HSE06 hybrid DFT gives intermetallic ScZrRuCo in P4mm (remark: doubtful) a magnetic moment of 0.10 μB per atom.
HSE06 hybrid DFT predicts that a (11-20) film of KScSe2 (about 14 Å thick (on the ordered crystal's own axes), with Rb for the outermost K) has an electron affinity of 2.15 eV.